Simulation summary

With HSE06 hybrid DFT, we obtain for LaPd4Sn2 (P42/mnm) a computed E_g of 0.00 eV. Calculations on a neutral vacant mercury site (Va(Hg)) (site 1 of 4) in Hg₂CdTe₃ (P3m1, no. 156) (36-atom cell, μ_i = μ_i(pure element)) with r2SCAN meta-GGA (remark: doubtful) yield a ΔE_f of 1.67 eV. With PET-OMat-S (machine-learned potential), we obtain for TbLiSe₂(101̄0) (R3̄m, no. 166) (film 4.7 angstroms in thickness) a γ_surf of 0.55 J/m2. With HSE06 hybrid DFT, we obtain for Ta₄Sr₃O₁₂ (Im3̄, no. 204) (remark: doubtful) a mean density of states in a window of roughly ±0.4 eV centred on E_F of 0.141 states/eV per atom. With DFT (PBEsol), we obtain for a (11-20) film of Y₂C (roughly 7 angstroms thick) a mean density of states in a window of roughly ±0.2 eV centred on E_F of 0.917 states/eV per atom. Calculations on a substitutional lithium impurity at the silicon site (Li(Si)) in stishovite (SiO₂) (P4₂/mnm, no. 136) (1/8 substitution) with SCAN+rVV10 (remark: doubtful: the moment doesn't fit the electron count, so bands are partly filled on this k-mesh) yield a total magnetic moment per cell of 2.87 Bohr magnetons and a maximum spin magnetic moment on a single atom of 0.304 Bohr magnetons. Calculations on a neutral O vacancy (2-fold site) in K3ScV2O8 (P-3m1) (42-atom cell) with r2SCAN meta-GGA (remark: doubtful) yield a total magnetic moment per cell of 2 Bohr magnetons and a maximum spin magnetic moment on a single atom of 1.151 Bohr magnetons. With BEEF-vdW, we obtain for Sb substituting for S (3-fold site) in Tl2Cu2ZrS4 (P-1) (1 in 12) a substitution energy E_sub of 2.53 eV. Calculations on a neutral Ba vacancy (site 1 of 2) in Ba3ScHf2O9 (P-3m1) (30-atom cell, from the pure elements) with SCAN+rVV10 (remark: doubtful: it includes the strain energy of another functional's geometry) yield a ΔE_f of 10.47 eV. Calculations on HfIrIn (P-62m) with PET-MAD-S 1.6 (machine-learned potential) yield a shear modulus (VRH average) of 64.72 GPa, a Hill Young's modulus E_H of 170.1 GPa, an elastic tensor component C11 of 265.7 GPa, an elastic tensor component C12 of 145.5 GPa, an elastic tensor component C13 of 123.0 GPa and an elastic tensor component C33 of 149.3 GPa. Calculations on Os₂NpSi₂(100) (I4/mmm, no. 139) (film 4.1 angstroms in thickness) with PBEsol+SOC yield a WF of 4.49 eV. Calculations on a neutral native zinc interstitial (Znᵢ) in Zn₈Ag₄La (C2/m, no. 12) (26-atom cell, μ_i = μ_i(pure element)) with vdW-DF (remark: doubtful: it includes the strain energy of another functional's geometry) yield a ΔE_f of -0.06 eV.